Simulation summary

At the DSH level, a selenium substitutional on oxygen (site 2 of 2) in gold(III) phosphate in C2/c, No. 15 (6.25% Se) (remark: doubtful) shows a calculated widest gap in the density of states around EF of 3.380 eV.
According to HSE06+D3(BJ), an antimony substitutional on tellurium (6-fold site) in Te4O9 in R-3, No. 148 (1 in 8) has a calculated widest gap in the density of states around EF of 3.489 eV and a calculated E_gap (HOMO-LUMO) of 0.000 eV.
At the DFT-HSE06 level, a lead substitutional on aluminum in K2H2AlOF5 in Cmcm, No. 63 (1 in 4) shows a calculated widest gap in the density of states around EF of 4.212 eV, a calculated E_gap (HOMO-LUMO) of 1.560 eV, a total spin moment per cell of 1 μ_B and a maximum spin magnetic moment on a single atom of 0.244 μ_B.
At the DFT-r2SCAN level, a neutral bromine vacancy defect in Zn2PBr in I-42d, No. 122 (32-atom cell) shows a calculated widest gap in the density of states around EF of 1.504 eV and a calculated E_gap (HOMO-LUMO) of 0.000 eV.
According to r2SCAN+D3(BJ), Ba2TlNbO6 in R-3, No. 148 has a calculated widest gap in the density of states around EF of 2.725 eV and a calculated E_gap (HOMO-LUMO) of 2.725 eV.
According to DFT-HSE06, a neutral H interstitial in RbKI2O6 in Pm (30-atom cell) has a calculated widest gap in the density of states around EF of 4.127 eV, a calculated E_gap (HOMO-LUMO) of 4.127 eV and a total spin moment per cell of 1 μ_B.
At the AM05 level, Br substituting for S (site 1 of 2) in Cd4S3Se in P-4m2 (1 in 12) shows a calculated widest gap in the density of states around EF of 0.837 eV and a calculated E_gap (HOMO-LUMO) of 0.000 eV.
At the r2SCAN0 level, rock-salt gallium nitride in Fm-3m, No. 225 shows a calculated widest gap in the density of states around EF of 3.187 eV and a calculated E_gap (HOMO-LUMO) of 3.187 eV. When GaN (P63mc) is measured, the band gap is 3.3 eV (298 K).